compound; symmetry; system; functional; remark; magnetic moment [Bohr magnetons per atom]
rhombohedral KIrF6 (potassium iridium fluoride); R-3m, #166; (11-20) slab, 11.4 Å slab; DFT (PBEsol); -; 0.25
monoclinic intermetallic Fe2Pd6Ag(001) surface; C2/m, #12; 7.6 Å slab; DFT-LDA; -; 0.96
hexagonal NpBr3 (neptunium bromide); P63/m, #176; -; PBEsol+SOC; -; 0.92
β-U2N3(0001) surface; -; 17.0 Å slab; r2SCAN meta-GGA; -; 0.60
rhombohedral Mn3PtS8 (manganese platinum sulfide); R-3m, #166; isolated sheet, 2L; DFT-LDA; -; 0.75
RbK2TiCl6; R-3; -; r2SCAN meta-GGA; -; 0.10
inverse Heusler Fe2CoSi(110) surface; -; 3.9 Å slab; HSE06 hybrid DFT; -; 1.93
intermetallic BaRh2In; -; thin (10-10)-oriented layer, approximately 12 Å thick, indexed in the ordered unit cell, with Co on the outermost Rh sites; DFT (PBEsol); -; 0.27
orthorhombic CoCuC8N12; Cmmm, #65; -; HSEsol; "not the ground state; doubtful"; 0.00
monoclinic intermetallic Fe5Ga(010) surface; C2/m, #12; 8.0 Å slab; DFT-LDA; -; 1.95
monoclinic CaMnF6 (calcium manganese fluoride); C2/m, #12; (010) slab, 8.6 Å slab; HSEsol; -; 0.38
rhombohedral Mo4CoGaSe7S; R3m, #160; -; HSE06 hybrid DFT; -; 0.14
Co4Cu; R-3m; (0001) surface, 10.1 Å film; MS-B86bl; -; 1.37
orthorhombic BaNd2CoO5 (barium neodymium cobalt oxide); Immm, #71; (100) slab, 3.7 Å slab; PBEsol+U; -; 1.00
trigonal intermetallic Co3AuSn2; P-3m1, #164; -; DFT-LDA; -; 0.22
cubic Co3CuO (cobalt copper oxide); Pm-3m, #221; -; DFT (PBEsol); -; 0.78